## CoAs2O6 (P-31m)
r²SCAN+U+rVV10 results
net magnetization: 0.00 μ_B/atom

## monoclinic InAl$_2$P$_3$ (Cc)
DFT (r2SCAN) results
net magnetization: 0.00 μ_B/atom

## monoclinic Y$_3$Fe$_2$Ge$_7$ (C2/m)
DFT (r2SCAN) results
net magnetization: 0.00 μ_B/atom

## triclinic Y$_7$Ta$_3$O$_{18}$ (P-1)
DFT (r2SCAN) results
net magnetization: 0.00 μ_B/atom

## orthorhombic YRhZn (Pnma)
DFT (r2SCAN) results
net magnetization: 0.00 μ_B/atom

## V4W3Mo4 (C2/m)
DFT (r2SCAN) results
net magnetization: 0.00 μ_B/atom

## Gd4CCl5 (C2/m)
DFT (r2SCAN) results
remark: the magnetic order is undecided
net magnetization: 1.49 μ_B/atom

## C4H4N2S2 (P21/c)
r²SCAN+rVV10 results
net magnetization: 0.00 μ_B/atom

## melilite-type Ba$_2$MgGe$_2$O$_7$
DFT (r2SCAN) results
net magnetization: 0.00 μ_B/atom

## orthorhombic Hf$_4$Bi$_3$Te (Pmmn)
r²SCAN+rVV10 results
net magnetization: 0.00 μ_B/atom

## orthorhombic Tb(SeO$_3$)I (Pnma)
r²SCAN+rVV10 results
remark: 4f moments left out
net magnetization: 0.00 μ_B/atom

## CaPb3Te4 (Cmmm)
DFT (r2SCAN) results
net magnetization: 0.00 μ_B/atom

## zinc metagermanate ilmenite
PBE0 results
net magnetization: 0.00 μ_B/atom

## tetragonal Mg$_2$RhIn$_5$ (P4/mmm)
DFT (r2SCAN) results
net magnetization: 0.00 μ_B/atom

## monoclinic Ba$_5$SrO$_6$ (C2/m)
r²SCAN+rVV10 results
net magnetization: 0.00 μ_B/atom

## tetragonal Pb$_7$CuTi$_8$O$_{24}$ (P4mm)
DFT (r2SCAN) results
remark: the magnetic order is undecided
net magnetization: 0.03 μ_B/atom

## RhAsS (P213)
DFT (r2SCAN) results
net magnetization: 0.00 μ_B/atom

## monoclinic K$_6$Ti$_2$O$_7$ (P2$_1$/c)
DFT (r2SCAN) results
net magnetization: 0.00 μ_B/atom

## As4S5 (P21/m)
r²SCAN+rVV10 results
net magnetization: 0.00 μ_B/atom

## monoclinic Hf$_{12}$Sn$_3$MoO$_{32}$ (C2)
DFT (r2SCAN) results
remark: the magnetic order is undecided
net magnetization: 0.04 μ_B/atom

## rhombohedral CuSi$_{64}$ (R-3m)
DFT (r2SCAN) results
net magnetization: 0.00 μ_B/atom

## orthorhombic CeNi$_2$GeN (Cmcm)
DFT (r2SCAN) results
net magnetization: 0.00 μ_B/atom

## In4AsP3 (Amm2)
hybrid DFT (HSE06) results
net magnetization: 0.00 μ_B/atom

## tetragonal Ca$_{16}$Al$_{24}$Cr$_3$WO$_{64}$ (I-4)
DFT (r2SCAN) results
net magnetization: 0.00 μ_B/atom